First-principles data

Crystal	Space group	Method	Result
Rb3InBr6	P21/c	r2SCAN with spin–orbit coupling	r2SCAN gap with the coupling 3.35 eV
tetragonal AgIn2PSe2	I-4m2	GW (G₀W₀@r2SCAN)	quasiparticle weight at valence top 0.72; quasiparticle weight at conduction bottom 0.75
tetragonal SrRhBi2	P4/nmm	r2SCAN+rVV10	energy of formation -0.6 eV/atom
hexagonal LaYIn6	P-6m2	r2SCAN	interband ε2 (3 eV) 14; interband ε2 (5 eV) 6.6